Simulation summary

Crystal & System & Theory & Remark & CBM depth below vacuum [eV] \\
\hline
As (arsenic) & nanosheet & PBE & - & 3.82 \\
BiClInP & nanosheet & r2SCAN & doubtful & 5.06 \\